Ru₂Al₃ (I4/mmm), helium interstitial defect (Heᵢ), most stable site, He next to 2 Ru by r²SCAN -> shortest He-Ru interatomic distance 1.79 Å, distance from He to the nearest ideal Ru lattice site 1.51 Å